First-principles data

With r²SCAN, we obtain for La3PtAu3 (C2/m) an electrons per atom (filled shells, La 5d) of 2.1, a band centre from the Fermi level (filled shells, La 5d) of -2.55 eV, an electrons per atom (filled shells, La 4f) of 0.2, a band centre from the Fermi level (filled shells, La 4f) of -2.49 eV, an electrons per atom (filled shells, Pt 5d) of 9.0 and a band centre from the Fermi level (filled shells, Pt 5d) of -3.33 eV.
With r²SCAN, we obtain for BiLi$_6$NaO$_6$ (R$\bar{3}$m) a field gradient Vzz (O) of 9.02 ×10²¹ V/m², a field gradient's asymmetry (O) of 0.27, a quadrupole coupling size (O) of 5.58 MHz and a highest NQR line (O) of 1.65 MHz.
With r²SCAN, we obtain for CuPd$_6$Sb (P4/mmm) a volume of 15 Å³ per atom.
With r2SCAN+rVV10, we obtain for AgSrTe$_2$ (I4/mmm) a wavelength (dip in reflectance) of 610 nm and a reflectance (dip in reflectance) of 16 %.
With HSE, we obtain for ScAgGeS$_3$ (Cmcm) a theoretical band gap of 1.5 eV.
With r²SCAN, we obtain for Gd2ThMg (P4/mmm) a sizes of spin moments (with spin-orbit coupling, Gd) of 7.39 μB.
Calculations on SnZn$_2$Mg$_2$ (Cmmm) with r²SCAN yield a states at the Fermi level per eV per atom of its element (Zn 3d) of 0.006, a states at the Fermi level per eV per atom of its element (Sn 5s) of 0.056 and a states at the Fermi level per eV per atom of its element (Sn 5p) of 0.38.
Calculations on AuPd$_5$Ca$_6$ (Immm) with r²SCAN yield a theoretical band gap of 0.0 eV.
Calculations on CoFe$_6$Ge (R$\bar{3}$m) with r²SCAN yield a unscreened plasma energy of free electrons of 5.40 eV, a least unscreened plasma energy over polarisations of 5.13 eV, a lowest plasmon of 16.86 eV, a plasmonic quality −ε1/ε2 at 633 nm of 0.16, a sunlight absorbed by an opaque piece of 38 % and a daylight through a 10 nm film of 24 %.
With r²SCAN, we obtain for Y2Pd6Si (R-3m) a formation energy of -0.9 eV per atom.
With r²SCAN, we obtain for AlMn$_3$Ta$_2$ (P6$_3$/mmc) an electrons per atom (filled shells, Ta 5d) of 4.1, a band centre from the Fermi level (filled shells, Ta 5d) of -2.17 eV, an electrons per atom (filled shells, Mn 3d) of 5.7, a band centre from the Fermi level (filled shells, Mn 3d) of -2.65 eV, an electrons per atom (filled shells, Al 3p) of 2.6 and a band centre from the Fermi level (filled shells, Al 3p) of -3.38 eV.
Calculations on Sr4Mn3Ge3O15 (P63/m) with r²SCAN yield a mean spins with what they induce (Mn) of 3.65 μB.
Calculations on Y$_9$C$_4$OI$_8$ (Pmmn) with r2SCAN+rVV10 yield an absorption of a small sphere in water (400 to 700 nm) of 7.6 μm²/μm³ and an absorption of a small sphere in water (700 to 1350 nm) of 2.2 μm²/μm³.
With r²SCAN, we obtain for ZnNi$_3$ (Pm$\bar{3}$m) a permittivity at 633 nm (ε1) of -12 and a permittivity at 633 nm (ε2) of 20.
With r²SCAN, we obtain for BaInSn2 (Pnma) a nearest neighbours (Sn–Sn) of 2.91 Å, a nearest neighbours (In–Sn) of 2.98 Å and a nearest neighbours (Ba–In) of 3.52 Å.
Calculations on MgCaSi$_2$ (Pnma) with r²SCAN yield a shear modulus of 39.8 GPa, a Young's modulus of 97.0 GPa, a Poisson ratio of 0.22, a density of 2.38 g/cm³, a hydrostatic bulk modulus of 57.4 GPa and a universal anisotropy index of 0.04.
With r²SCAN, we obtain for MoWNb (Fmm2) a permittivity at 633 nm (ε1) of -4.0 and a permittivity at 633 nm (ε2) of 26.
With HSE, we obtain for cubic perovskite FeBaO$_3$ a sizes of the largest moments within atomic spheres (Fe) of 3.62 μB.
With HSE, we obtain for SnInSe$_3$ (P$\bar{3}$1m) a theoretical band gap of 0.7 eV.
Calculations on ZnCs2GeTe4 (I-42m) with r2SCAN+rVV10 yield an electron mass (in the ab plane) of 0.39 m_e and an electron mass (along c) of 0.60 m_e.
With r2SCAN+rVV10, we obtain for BiPtSr (P$\bar{6}$m2) a states at Fermi level with spin-orbit coupling of 0.44 per eV per atom.
Calculations on Ag$_2$Ca$_5$ (C2/c) with r²SCAN yield a nearest neighbours (Ca–Ag) of 3.05 Å.
With r²SCAN, we obtain for Zn$_8$AuIr$_2$ (Cmmm) an electrons per atom (filled shells, Ir 5d) of 8.6, a band centre from the Fermi level (filled shells, Ir 5d) of -2.87 eV, an electrons per atom (filled shells, Au 5d) of 9.8, a band centre from the Fermi level (filled shells, Au 5d) of -5.41 eV, an electrons per atom (filled shells, Zn 3d) of 10 and a band centre from the Fermi level (filled shells, Zn 3d) of -7.56 eV.
Calculations on NaBePO4 (sodium beryllium phosphate) (I-4) with HSE yield a theoretical least direct gap of 7.84 eV and a theoretical band gap with spin-orbit coupling of 7.79 eV.
Calculations on CuRhTa (Imm2) with r²SCAN yield an absorption of a small sphere in water (400 to 700 nm) of 9.7 μm²/μm³ and an absorption of a small sphere in water (700 to 1350 nm) of 4.4 μm²/μm³.
Calculations on SnPd$_9$Zr$_2$ (P4/mmm) with r²SCAN yield a unscreened plasma energy of free electrons of 2.23 eV, a least unscreened plasma energy over polarisations of 1.39 eV, a lowest plasmon of 9.15 eV, a sunlight absorbed by an opaque piece of 41 %, a daylight through a 10 nm film of 11 % and a width of hyperbolic range of 0.00 eV.
Calculations on Cu$_5$Ni$_5$Y$_2$ (Pmmm) with r²SCAN yield a volume of 14 Å³ per atom.
With r2SCAN+rVV10 shifted to the HSE06 gap, we obtain for C$_{18}$H$_{15}$Cl$_3$PSb (P$\bar{1}$) an onset of direct absorption at 1 per μm of 3.86 eV, a theoretical onset above band gap of 0.16 eV, an onset of direct absorption at 10 per μm of 3.94 eV, a direct absorption at 589 nm of 0.00 per μm and an efficiency of an ideal solar cell 0.5 μm thick by direct absorption of 0.2 %.
Calculations on PdRh$_2$Y$_2$ (P4/mbm) with r²SCAN yield a unscreened plasma energy of free electrons of 2.96 eV, a least unscreened plasma energy over polarisations of 2.64 eV, a lowest plasmon of 10.98 eV, a sunlight absorbed by an opaque piece of 42 %, a daylight through a 10 nm film of 17 % and a width of hyperbolic range of 0.00 eV.
Calculations on RuCoP$_4$ (P2/m) with r²SCAN yield an elastic constant (C44) of 104 GPa, an elastic constant (C55) of 177 GPa, an elastic constant (C66) of 186 GPa, an elastic constant (C15) of -14.5 GPa, an elastic constant (C25) of 1.4 GPa and an elastic constant (C35) of 14.2 GPa.
With r2SCAN+rVV10, we obtain for GdTl$_9$Te$_6$ (I4/m) a mean electron effective mass of 0.21 electron masses.
With r²SCAN, we obtain for GaZnTlO$_4$ (R3m) a formation energy of -1.5 eV per atom.